Relaxed structures from a DFT study of these cases:
- a 2-atom Ta cluster on Pt(111)
- a single Ta adatom on Pt(111)
- a 3-atom Ta cluster on Pt(111)
- a 4-atom Ta cluster on Pt(111)
- a 5-atom Ta cluster on Pt(111)
- a 6-atom Ta cluster on Pt(111)

They can include metastable forms and reference structures, such as a clean host or a free molecule. Learned potentials proposed many of the starting structures, and made any amorphous part.

A slab (Pt64Ta5), relaxed in PBEsol with the first 32 atoms held:
69
Lattice="11.0829 0 0 5.5415 9.5981 0 0 0 25.2529" pbc="T T F"
Pt 1.386 0.799 1.996
Pt 4.156 0.799 1.996
Pt 6.927 0.799 1.996
Pt 9.698 0.799 1.996
Pt 2.771 3.199 1.996
Pt 5.542 3.199 1.996
Pt 8.312 3.199 1.996
Pt 11.083 3.199 1.996
Pt 4.156 5.599 1.996
Pt 6.927 5.599 1.996
Pt 9.698 5.599 1.996
Pt 12.469 5.599 1.996
Pt 5.542 7.998 1.996
Pt 8.312 7.998 1.996
Pt 11.083 7.998 1.996
Pt 13.853 7.998 1.996
Pt 2.771 1.6 4.258
Pt 5.542 1.6 4.258
Pt 8.312 1.6 4.258
Pt 11.083 1.6 4.258
Pt 4.156 4 4.258
Pt 6.927 4 4.258
Pt 9.698 4 4.258
Pt 12.469 4 4.258
Pt 5.542 6.399 4.258
Pt 8.312 6.399 4.258
Pt 11.083 6.399 4.258
Pt 13.853 6.399 4.258
Pt 6.927 8.799 4.258
Pt 9.698 8.799 4.258
Pt 12.469 8.799 4.258
Pt 15.239 8.799 4.258
Pt 8.351 0.028 6.492
Pt 4.184 2.369 6.483
Pt 6.942 2.416 6.507
Pt 12.464 2.4 6.536
Pt 2.799 4.782 6.52
Pt 8.269 4.798 6.523
Pt 11.042 4.787 6.466
Pt 6.942 7.193 6.534
Pt 9.709 7.209 6.536
Pt 12.5 7.215 6.501
Pt 5.551 9.597 6.509
Pt 8.334 9.579 6.519
Pt 11.125 9.578 6.535
Pt 9.705 2.434 6.566
Pt 5.506 4.807 6.562
Pt 4.182 7.156 6.552
Pt 12.343 5.532 8.626
Pt 1.455 0.737 8.795
Pt 4.233 0.77 8.816
Pt 7.005 0.873 8.802
Pt 9.778 0.861 8.823
Pt 2.903 3.065 8.8
Pt 5.563 3.185 8.808
Pt 6.735 5.6 8.847
Pt 9.539 5.57 8.773
Pt 5.585 8.014 8.816
Pt 14.036 8.151 8.769
Pt 8.274 8.012 8.918
Pt 11.227 8.099 8.898
Pt 11.224 3.092 9.026
Pt 8.27 3.191 8.974
Pt 3.908 5.62 9.294
Ta 12.845 7.033 10.639
Ta 12.868 4.202 10.729
Ta 9.848 7.098 10.728
Ta 9.829 4.138 10.804
Ta 11.357 5.647 12.363

A slab (Pt64Ta6), relaxed in r2SCAN+rVV10 with the first 32 atoms held:
70
Lattice="11.1036 0 0 5.5518 9.616 0 0 0 25.3" pbc="T T F"
Pt 1.388 0.801 2
Pt 4.164 0.801 2
Pt 6.94 0.801 2
Pt 9.716 0.801 2
Pt 2.776 3.205 2
Pt 5.552 3.205 2
Pt 8.328 3.205 2
Pt 11.104 3.205 2
Pt 4.164 5.609 2
Pt 6.94 5.609 2
Pt 9.716 5.609 2
Pt 12.492 5.609 2
Pt 5.552 8.013 2
Pt 8.328 8.013 2
Pt 11.104 8.013 2
Pt 13.879 8.013 2
Pt 2.776 1.603 4.266
Pt 5.552 1.603 4.266
Pt 8.328 1.603 4.266
Pt 11.104 1.603 4.266
Pt 4.164 4.007 4.266
Pt 6.94 4.007 4.266
Pt 9.716 4.007 4.266
Pt 12.492 4.007 4.266
Pt 5.552 6.411 4.266
Pt 8.328 6.411 4.266
Pt 11.104 6.411 4.266
Pt 13.879 6.411 4.266
Pt 6.94 8.815 4.266
Pt 9.716 8.815 4.266
Pt 12.492 8.815 4.266
Pt 15.267 8.815 4.266
Pt 5.55 -0.001 6.549
Pt 1.401 2.403 6.548
Pt 4.165 2.401 6.539
Pt 6.93 2.404 6.548
Pt 9.717 2.406 6.495
Pt 2.775 4.807 6.536
Pt 5.555 4.808 6.536
Pt 8.323 4.82 6.546
Pt 11.111 4.819 6.546
Pt 6.943 7.215 6.539
Pt 9.717 7.218 6.546
Pt 12.49 7.215 6.539
Pt 15.268 7.216 6.534
Pt 5.56 9.609 6.546
Pt 8.332 9.615 6.549
Pt 13.873 9.609 6.547
Pt 9.717 0.86 8.837
Pt 8.377 3.182 8.838
Pt 11.059 3.179 8.838
Pt 4.166 5.607 8.834
Pt 4.165 0.735 8.89
Pt 1.367 0.814 8.896
Pt 6.964 0.817 8.896
Pt 2.692 3.162 8.895
Pt 5.641 3.166 8.894
Pt 7.023 5.566 8.894
Pt 9.719 5.584 8.882
Pt 12.414 5.563 8.894
Pt 8.39 8.05 8.893
Pt 11.045 8.05 8.893
Pt 5.543 8.11 8.888
Pt 13.888 8.11 8.89
Ta 4.171 2.377 10.736
Ta 6.956 7.25 10.737
Ta 12.475 7.242 10.737
Ta 2.803 4.826 11.001
Ta 5.531 4.83 11.001
Ta 4.164 7.173 11.006

A slab (Pt64Ta6), relaxed in r2SCAN+rVV10 with the first 32 atoms held:
70
Lattice="11.1036 0 0 5.5518 9.616 0 0 0 25.3" pbc="T T F"
Pt 1.388 0.801 2
Pt 4.164 0.801 2
Pt 6.94 0.801 2
Pt 9.716 0.801 2
Pt 2.776 3.205 2
Pt 5.552 3.205 2
Pt 8.328 3.205 2
Pt 11.104 3.205 2
Pt 4.164 5.609 2
Pt 6.94 5.609 2
Pt 9.716 5.609 2
Pt 12.492 5.609 2
Pt 5.552 8.013 2
Pt 8.328 8.013 2
Pt 11.104 8.013 2
Pt 13.879 8.013 2
Pt 2.776 1.603 4.266
Pt 5.552 1.603 4.266
Pt 8.328 1.603 4.266
Pt 11.104 1.603 4.266
Pt 4.164 4.007 4.266
Pt 6.94 4.007 4.266
Pt 9.716 4.007 4.266
Pt 12.492 4.007 4.266
Pt 5.552 6.411 4.266
Pt 8.328 6.411 4.266
Pt 11.104 6.411 4.266
Pt 13.879 6.411 4.266
Pt 6.94 8.815 4.266
Pt 9.716 8.815 4.266
Pt 12.492 8.815 4.266
Pt 15.267 8.815 4.266
Pt 4.175 2.421 6.538
Pt 6.921 2.392 6.503
Pt 9.755 2.428 6.503
Pt 2.812 4.829 6.535
Pt 8.326 4.839 6.515
Pt 12.51 7.213 6.539
Pt 5.578 9.6 6.516
Pt 11.087 9.606 6.523
Pt 13.859 9.606 6.503
Pt 2.768 0.013 6.552
Pt 1.406 2.423 6.565
Pt 5.582 4.824 6.579
Pt 11.128 4.816 6.565
Pt 4.193 7.231 6.579
Pt 6.931 7.208 6.602
Pt 9.722 7.201 6.552
Pt 9.645 0.777 8.707
Pt 8.271 3.157 8.706
Pt 1.47 0.767 8.899
Pt 4.203 0.808 8.877
Pt 6.86 0.754 8.912
Pt 5.588 3.235 8.91
Pt 11.112 3.214 8.934
Pt 2.94 3.277 8.874
Pt 4.248 5.659 8.896
Pt 9.718 5.701 8.895
Pt 12.635 5.713 8.875
Pt 8.37 8.041 8.853
Pt 11.127 8.042 8.881
Pt 13.921 8.029 8.907
Pt 6.945 5.656 9.071
Pt 5.593 8.002 9.073
Ta 10.876 0.289 10.799
Ta 8.289 1.583 10.819
Ta 1.662 2.513 10.822
Ta 8.453 4.469 10.798
Ta 11.321 5.008 10.82
Ta 10.336 2.77 11.924

A slab (Pt64Ta6, net moment 0.8 μB), relaxed in r2SCAN+rVV10 with the first 32 atoms held:
70
Lattice="11.1036 0 0 5.5518 9.616 0 0 0 25.3" pbc="T T F"
Pt 1.388 0.801 2
Pt 4.164 0.801 2
Pt 6.94 0.801 2
Pt 9.716 0.801 2
Pt 2.776 3.205 2
Pt 5.552 3.205 2
Pt 8.328 3.205 2
Pt 11.104 3.205 2
Pt 4.164 5.609 2
Pt 6.94 5.609 2
Pt 9.716 5.609 2
Pt 12.492 5.609 2
Pt 5.552 8.013 2
Pt 8.328 8.013 2
Pt 11.104 8.013 2
Pt 13.879 8.013 2
Pt 2.776 1.603 4.266
Pt 5.552 1.603 4.266
Pt 8.328 1.603 4.266
Pt 11.104 1.603 4.266
Pt 4.164 4.007 4.266
Pt 6.94 4.007 4.266
Pt 9.716 4.007 4.266
Pt 12.492 4.007 4.266
Pt 5.552 6.411 4.266
Pt 8.328 6.411 4.266
Pt 11.104 6.411 4.266
Pt 13.879 6.411 4.266
Pt 6.94 8.815 4.266
Pt 9.716 8.815 4.266
Pt 12.492 8.815 4.266
Pt 15.267 8.815 4.266
Pt 0.027 0.007 6.533
Pt 1.413 2.399 6.522
Pt 6.937 2.398 6.528
Pt 9.709 2.403 6.519
Pt 5.552 4.829 6.521
Pt 11.128 4.822 6.542
Pt 6.942 7.238 6.528
Pt 9.731 7.212 6.523
Pt 11.076 9.614 6.544
Pt 13.886 9.588 6.55
Pt 2.8 0.026 6.572
Pt 4.172 2.41 6.564
Pt 8.342 4.812 6.559
Pt 13.883 4.816 6.567
Pt 12.516 7.209 6.585
Pt 15.277 7.235 6.572
Ta 13.884 7.953 8.724
Pt 6.89 0.661 8.784
Pt 9.669 0.793 8.817
Pt 11.14 3.221 8.756
Pt 5.503 3.314 8.84
Pt 6.946 5.696 8.814
Pt 8.402 8.023 8.807
Pt 1.483 0.732 8.901
Pt 2.864 3.296 8.889
Pt 8.259 3.313 8.882
Pt 4.162 5.708 8.901
Pt 9.75 5.663 8.881
Pt 11.141 7.974 8.909
Pt 12.559 5.685 9
Pt 5.55 7.99 8.957
Pt 4.204 0.845 9.063
Ta 6.756 2.174 10.69
Ta 1.499 2.484 10.782
Ta 10.979 0.076 10.886
Ta 9.658 2.512 10.913
Ta 8.275 0.209 11.224
Pt 11.283 4.508 11.18

A slab (Pt64Ta6), relaxed in RPBE with the first 32 atoms held:
70
Lattice="11.2939 0 0 5.6469 9.7808 0 0 0 25.7336" pbc="T T F"
Pt 1.412 0.815 2.034
Pt 4.235 0.815 2.034
Pt 7.059 0.815 2.034
Pt 9.883 0.815 2.034
Pt 2.824 3.26 2.034
Pt 5.647 3.26 2.034
Pt 8.471 3.26 2.034
Pt 11.294 3.26 2.034
Pt 4.235 5.705 2.034
Pt 7.059 5.705 2.034
Pt 9.883 5.705 2.034
Pt 12.706 5.705 2.034
Pt 5.647 8.15 2.034
Pt 8.471 8.15 2.034
Pt 11.294 8.15 2.034
Pt 14.117 8.15 2.034
Pt 2.824 1.631 4.339
Pt 5.647 1.631 4.339
Pt 8.471 1.631 4.339
Pt 11.294 1.631 4.339
Pt 4.235 4.076 4.339
Pt 7.059 4.076 4.339
Pt 9.883 4.076 4.339
Pt 12.706 4.076 4.339
Pt 5.647 6.521 4.339
Pt 8.471 6.521 4.339
Pt 11.294 6.521 4.339
Pt 14.117 6.521 4.339
Pt 7.059 8.966 4.339
Pt 9.883 8.966 4.339
Pt 12.706 8.966 4.339
Pt 15.529 8.966 4.339
Pt 9.882 2.446 6.595
Pt 5.65 4.89 6.648
Pt 14.115 4.889 6.648
Pt 15.529 7.34 6.648
Pt 1.428 2.447 6.655
Pt 4.235 2.447 6.654
Pt 7.043 2.447 6.655
Pt 8.462 4.904 6.655
Pt 11.303 4.904 6.655
Pt 7.058 7.336 6.654
Pt 9.882 7.341 6.653
Pt 12.707 7.336 6.654
Pt 5.654 9.767 6.654
Pt 8.474 9.779 6.653
Pt 11.29 9.779 6.653
Pt 14.111 9.767 6.655
Pt 4.235 0.739 9.039
Pt 1.385 0.83 9.021
Pt 7.085 0.832 9.021
Pt 9.882 0.879 8.97
Pt 8.525 3.23 8.97
Pt 11.239 3.229 8.97
Pt 4.235 5.706 8.967
Pt 9.883 5.677 9.021
Pt 8.538 8.191 9.039
Pt 11.227 8.191 9.039
Pt 2.719 3.222 9.064
Pt 5.752 3.224 9.062
Pt 7.144 5.635 9.063
Pt 12.621 5.634 9.062
Pt 5.627 8.261 9.062
Pt 14.136 8.261 9.063
Ta 4.238 2.424 10.859
Ta 7.077 7.349 10.859
Ta 12.686 7.345 10.859
Ta 2.906 4.938 11.237
Ta 5.566 4.939 11.237
Ta 4.235 7.242 11.237

A slab (Pt64Ta6), relaxed in PBEsol with the first 32 atoms held:
70
Lattice="11.0829 0 0 5.5415 9.5981 0 0 0 25.2529" pbc="T T F"
Pt 1.386 0.799 1.996
Pt 4.156 0.799 1.996
Pt 6.927 0.799 1.996
Pt 9.698 0.799 1.996
Pt 2.771 3.199 1.996
Pt 5.542 3.199 1.996
Pt 8.312 3.199 1.996
Pt 11.083 3.199 1.996
Pt 4.156 5.599 1.996
Pt 6.927 5.599 1.996
Pt 9.698 5.599 1.996
Pt 12.469 5.599 1.996
Pt 5.542 7.998 1.996
Pt 8.312 7.998 1.996
Pt 11.083 7.998 1.996
Pt 13.853 7.998 1.996
Pt 2.771 1.6 4.258
Pt 5.542 1.6 4.258
Pt 8.312 1.6 4.258
Pt 11.083 1.6 4.258
Pt 4.156 4 4.258
Pt 6.927 4 4.258
Pt 9.698 4 4.258
Pt 12.469 4 4.258
Pt 5.542 6.399 4.258
Pt 8.312 6.399 4.258
Pt 11.083 6.399 4.258
Pt 13.853 6.399 4.258
Pt 6.927 8.799 4.258
Pt 9.698 8.799 4.258
Pt 12.469 8.799 4.258
Pt 15.239 8.799 4.258
Pt 5.539 -0.001 6.528
Pt 1.395 2.399 6.53
Pt 4.156 2.401 6.527
Pt 6.917 2.399 6.529
Pt 9.698 2.4 6.48
Pt 5.546 4.797 6.521
Pt 8.308 4.808 6.53
Pt 11.087 4.808 6.529
Pt 13.849 4.796 6.521
Pt 6.925 7.198 6.526
Pt 9.698 7.202 6.527
Pt 12.469 7.198 6.526
Pt 15.239 7.204 6.52
Pt 5.547 9.591 6.529
Pt 8.314 9.597 6.528
Pt 13.848 9.591 6.529
Pt 9.697 0.855 8.805
Pt 8.36 3.172 8.805
Pt 11.035 3.171 8.806
Pt 4.156 5.598 8.795
Pt 4.156 0.728 8.853
Pt 1.364 0.811 8.855
Pt 6.947 0.813 8.855
Pt 2.68 3.162 8.87
Pt 5.633 3.164 8.869
Pt 7.004 5.539 8.87
Pt 12.392 5.537 8.869
Pt 9.698 5.574 8.853
Pt 8.374 8.034 8.852
Pt 11.021 8.034 8.853
Pt 5.526 8.095 8.868
Pt 13.866 8.095 8.87
Ta 4.159 2.376 10.679
Ta 6.944 7.214 10.68
Ta 12.448 7.209 10.68
Ta 2.836 4.836 11.023
Ta 5.477 4.838 11.023
Ta 4.155 7.124 11.023

A slab (Pt64Ta6), relaxed in RPBE with the first 32 atoms held:
70
Lattice="11.2939 0 0 5.6469 9.7808 0 0 0 25.7336" pbc="T T F"
Pt 1.412 0.815 2.034
Pt 4.235 0.815 2.034
Pt 7.059 0.815 2.034
Pt 9.883 0.815 2.034
Pt 2.824 3.26 2.034
Pt 5.647 3.26 2.034
Pt 8.471 3.26 2.034
Pt 11.294 3.26 2.034
Pt 4.235 5.705 2.034
Pt 7.059 5.705 2.034
Pt 9.883 5.705 2.034
Pt 12.706 5.705 2.034
Pt 5.647 8.15 2.034
Pt 8.471 8.15 2.034
Pt 11.294 8.15 2.034
Pt 14.117 8.15 2.034
Pt 2.824 1.631 4.339
Pt 5.647 1.631 4.339
Pt 8.471 1.631 4.339
Pt 11.294 1.631 4.339
Pt 4.235 4.076 4.339
Pt 7.059 4.076 4.339
Pt 9.883 4.076 4.339
Pt 12.706 4.076 4.339
Pt 5.647 6.521 4.339
Pt 8.471 6.521 4.339
Pt 11.294 6.521 4.339
Pt 14.117 6.521 4.339
Pt 7.059 8.966 4.339
Pt 9.883 8.966 4.339
Pt 12.706 8.966 4.339
Pt 15.529 8.966 4.339
Pt 7.042 2.437 6.609
Pt 4.247 2.466 6.646
Pt 9.926 2.471 6.61
Pt 2.864 4.914 6.647
Pt 8.473 4.923 6.622
Pt 12.728 7.336 6.647
Pt 5.677 9.768 6.623
Pt 11.283 9.775 6.628
Pt 14.101 9.772 6.609
Pt 2.817 0.018 6.662
Pt 1.433 2.467 6.675
Pt 5.684 4.912 6.687
Pt 11.322 4.899 6.675
Pt 7.056 7.335 6.714
Pt 9.893 7.323 6.662
Pt 4.272 7.358 6.686
Pt 9.81 0.791 8.848
Pt 8.414 3.211 8.848
Pt 4.288 0.828 9.014
Pt 3.001 3.339 9.037
Pt 4.336 5.767 9.038
Pt 12.862 5.818 9.037
Pt 8.526 8.184 8.993
Pt 11.33 8.189 9.017
Pt 14.169 8.167 9.049
Pt 1.509 0.784 9.06
Pt 6.987 0.773 9.07
Pt 5.689 3.299 9.051
Pt 11.308 3.272 9.083
Pt 9.896 5.807 9.056
Pt 7.082 5.756 9.243
Pt 5.701 8.152 9.245
Ta 11.062 0.327 10.967
Ta 8.454 1.622 10.987
Ta 1.676 2.566 10.997
Ta 8.629 4.529 10.967
Ta 11.517 5.074 10.994
Ta 10.523 2.821 12.131

A slab (Pt64Ta6), relaxed in PBEsol with the first 32 atoms held:
70
Lattice="11.0829 0 0 5.5415 9.5981 0 0 0 25.2529" pbc="T T F"
Pt 1.386 0.799 1.996
Pt 4.156 0.799 1.996
Pt 6.927 0.799 1.996
Pt 9.698 0.799 1.996
Pt 2.771 3.199 1.996
Pt 5.542 3.199 1.996
Pt 8.312 3.199 1.996
Pt 11.083 3.199 1.996
Pt 4.156 5.599 1.996
Pt 6.927 5.599 1.996
Pt 9.698 5.599 1.996
Pt 12.469 5.599 1.996
Pt 5.542 7.998 1.996
Pt 8.312 7.998 1.996
Pt 11.083 7.998 1.996
Pt 13.853 7.998 1.996
Pt 2.771 1.6 4.258
Pt 5.542 1.6 4.258
Pt 8.312 1.6 4.258
Pt 11.083 1.6 4.258
Pt 4.156 4 4.258
Pt 6.927 4 4.258
Pt 9.698 4 4.258
Pt 12.469 4 4.258
Pt 5.542 6.399 4.258
Pt 8.312 6.399 4.258
Pt 11.083 6.399 4.258
Pt 13.853 6.399 4.258
Pt 6.927 8.799 4.258
Pt 9.698 8.799 4.258
Pt 12.469 8.799 4.258
Pt 15.239 8.799 4.258
Pt 2.765 0.013 6.535
Pt 1.405 2.418 6.547
Pt 4.167 2.417 6.522
Pt 6.91 2.389 6.488
Pt 9.738 2.423 6.483
Pt 2.806 4.82 6.521
Pt 8.313 4.829 6.499
Pt 11.108 4.808 6.547
Pt 9.705 7.188 6.535
Pt 12.488 7.2 6.523
Pt 5.568 9.584 6.499
Pt 11.069 9.59 6.504
Pt 13.835 9.589 6.489
Pt 5.574 4.816 6.558
Pt 4.187 7.219 6.558
Pt 6.923 7.197 6.583
Pt 9.638 0.785 8.682
Pt 8.269 3.155 8.682
Pt 4.196 0.809 8.838
Pt 8.36 8.026 8.825
Pt 11.111 8.029 8.838
Pt 1.47 0.77 8.872
Pt 6.856 0.759 8.872
Pt 5.578 3.23 8.869
Pt 11.092 3.205 8.899
Pt 2.923 3.266 8.851
Pt 4.238 5.647 8.852
Pt 9.713 5.687 8.871
Pt 12.602 5.698 8.851
Pt 13.899 8.015 8.869
Pt 6.944 5.641 9.027
Pt 5.586 7.994 9.027
Ta 10.857 0.292 10.78
Ta 8.273 1.577 10.793
Ta 1.643 2.513 10.817
Ta 8.45 4.458 10.779
Ta 11.307 4.97 10.815
Ta 10.313 2.756 11.9
